Calculated properties

Q: What does r2SCAN+SOC give for monoclinic Fe2 In1 Sc2 (space group C2/m)?
A: The orbital moment per Sc atom for M ∥ [0.32 0 1] is -0.004 μB, the orbital moment per Fe atom for M ∥ [0.32 0 1] is 0.072 μB, the m_orb(Sc) for M ∥ b is -0.005 μB and the m_orb(Fe) for M ∥ b is 0.055 μB.

Task: estimate the r2SCAN+SOC result for orthorhombic Al1 Fe14 Ga1 (space group Cmmm).
Answer: orbital moment μL of Al for spins parallel to the c axis -0.002 μB and mL(Al) with spins along the a direction -0.002 μB

Task: estimate the r2SCAN+SOC result for tetragonal B1 Mg1 Ni1 Rh2 (space group P4/mmm).
Answer: orbital moment μL of Rh for spins parallel to the c axis 0.011 μB, mL(Ni) with spins along the a direction 0.009 μB and mL(Rh) with spins along the a direction 0.024 μB

Q: What does r2SCAN+SOC give for tetragonal Ti1 V1 Zn2 (space group P4/mmm)?
A: The orbital moment μL of Ti with magnetisation parallel to [1 −1 0] is -0.011 μB and the orbital moment μL of V with magnetisation parallel to [1 −1 0] is -0.025 μB.

Task: estimate the r2SCAN+SOC result for monoclinic Mn2 Pt1 S6 (space group C2/m).
Answer: m_orb(Mn) for M ∥ b 0.001 μB and orbital moment per Mn atom for M ∥ [0.64 0 1] 0.007 μB

Q: What does r2SCAN+SOC give for PbMgMnBr6 (space group P-31c)?
A: The orbital moment μL of Mn for spins parallel to the c axis is 0.014 μB and the orbital moment μL of Mn with magnetisation parallel to [1 −1 0] is 0.013 μB.

Q: What does r2SCAN+SOC give for KLiMn2Si4O12 (space group C2/m)?
A: The orbital moment per Mn atom for M ∥ [1 0 −0.96] is -0.001 μB.

Task: estimate the r2SCAN+SOC result for TlGdSe2 (space group R-3m).
Answer: orbital moment per Gd atom for M ∥ [0.20 0.40 1] 0.021 μB and mL(Gd) with spins along the a direction 0.019 μB